Calculated properties

optB88-vdW//rev-vdW-DF2 gives the dissociation of adsorbed MoOI3 into adsorbed MoI3 and O on Mo(110) (remark: the same calculation in rev-vdW-DF2 missed its lab check; further bonds break past the saddle) an E_a from the adsorbed reactant of 0.07 eV.
rev-vdW-DF2 predicts that the surface reaction Al(CH3)3(a) → Al(CH3)2(a) + CH3(a) on Al-terminated θ-CuAl2(001) in the presence of preadsorbed Cl (8.2 atoms nm⁻²) (1.46 nm² cell) (remark: this method missed its lab check on clean surfaces' barriers; the surface itself rearranges; the layer rearranges into a higher form than its reference, and a lower one may exist) has an E_a from the adsorbed reactant of 0.67 eV.
RPBE//rev-vdW-DF2 gives the reaction SiH2F* → SiH2* + F* on Si-terminated tetragonal MoSi2(112) an E_a from the adsorbed reactant of 0.90 eV.
r²SCAN+rVV10//rev-vdW-DF2 gives the reaction CH2OH* → HCHO* + H* on Co(0001) (remark: the same calculation in rev-vdW-DF2 missed its lab check) an E_a from the adsorbed reactant of 0.81 eV.
RPBE//rev-vdW-DF2 predicts that cleavage of chlorine from surface-bound SiCl2F2, with SiClF2 and Cl both staying adsorbed, on tetragonal WSi2(112) terminated by silicon (remark: the saddle is mainly another motion than the bond's breaking; the reactant is unbound in this method, so this means little) has an E_a from the adsorbed reactant of 0.66 eV.
r²SCAN+rVV10//rev-vdW-DF2 predicts that cleavage of CHCHCHCC* into CHCHCH* and C2* on δ-Ni2Si(100) terminated by Ni (axis convention b < a < c) (remark: the same calculation in rev-vdW-DF2 missed its lab check) has an E_a from the adsorbed reactant of 1.47 eV.
optB88-vdW//rev-vdW-DF2 predicts that the reaction CH3OH* → CH3O* + H* on Al-terminated Al3Ta(110) (remark: the same calculation in rev-vdW-DF2 missed its lab check) has an E_a from the adsorbed reactant of 0.49 eV and a transition-state energy referenced to the vapour-phase reactant of -0.27 eV.
RPBE//rev-vdW-DF2 predicts that Ir(cyclo-C(CH2)CHCHCHCH)* → Ir* + cyclo-C(CH2)CHCHCHCH* on Ir(111) has an E_a from the adsorbed reactant of 1.66 eV.
optB88-vdW//rev-vdW-DF2 predicts that the reaction cyclo[C(CH2CH3)CH2CH2CH2CH2]* → cyclo[C(CH2CH3)CH2CH2CH2CH]* + H* on Si-terminated NiSi2(111) (remark: the same calculation in rev-vdW-DF2 missed its lab check) has an E_a from the adsorbed reactant of 1.47 eV.
RPBE//rev-vdW-DF2 gives the dissociation of Al(CH3CH(CH2)CH3)3F* into Al(CH3CH(CH2)CH3)2F* and CH3CH(CH2)CH3* on Al-terminated RuAl(100) (remark: only an estimate, as no saddle converged) an E_a from the adsorbed reactant of 0.67 eV.
r²SCAN+rVV10//rev-vdW-DF2 gives CH2NH(ads) → CH2(ads) + NH(ads) on Ru(0001) (remark: the same calculation in rev-vdW-DF2 missed its lab check) an E_a from the adsorbed reactant of 1.07 eV and a transition-state energy referenced to the vapour-phase reactant of -1.07 eV.
r²SCAN+rVV10//rev-vdW-DF2 gives the dissociation of adsorbed SiBr2CH3 into adsorbed CH3 and SiBr2 on the Si-terminated C54 TiSi2(111) surface (remark: the same calculation in rev-vdW-DF2 missed its lab check) an E_a from the adsorbed reactant of 0.93 eV.